DFT results

Ti2GaN (space group R-3m), at 5 GPa by HSE → density of electronic states g(E) within roughly 0.2 eV on either side of the Fermi level 0.280 states/eV per atom, Fermi velocity averaged over the Fermi surface 4.516 10⁵ m/s
Ti6Cd2Cu (space group Fmmm) by HISS → density of electronic states g(E) within roughly 0.2 eV on either side of the Fermi level 0.300 states/eV per atom
A15 Nb3In, at 3 GPa by MS0 → density of electronic states g(E) within roughly 0.2 eV on either side of the Fermi level 1.408 states/eV per atom
Zr2Ru3In (space group P4/mmm), on the lattice of Ta2Ru3In by HSE → density of electronic states g(E) within roughly 0.2 eV on either side of the Fermi level 0.289 states/eV per atom
Ga3In2Bi5 (space group I-4m2) by HSE → density of electronic states g(E) within roughly 0.2 eV on either side of the Fermi level 0.038 states/eV per atom
WVN (space group P3m1) by r²SCAN → density of electronic states g(E) within roughly 0.2 eV on either side of the Fermi level 0.726 states/eV per atom, Fermi velocity averaged over the Fermi surface 5.052 10⁵ m/s, ħω_p (directional average) 6.907 eV, intraband plasma frequency ω_p (E ∥ ab) 6.671 eV, c-axis Drude plasma frequency 7.356 eV, ρ_0λ averaged over transport directions 5.751 10⁻¹⁶ Ω m²
ordered ScP0.25Sb0.75 (space group Cmmm) by mBEEF → density of electronic states g(E) within roughly 0.2 eV on either side of the Fermi level 0.153 states/eV per atom
Ir4NbV3 (space group I4/mmm) by r²SCAN → density of electronic states g(E) within roughly 0.2 eV on either side of the Fermi level 1.002 states/eV per atom